amorphous LaO0.91N0.39 on GaN by r2SCAN with hybrid band edges (remark: a learned potential made the glass) -> hole tunneling barrier -0.686 eV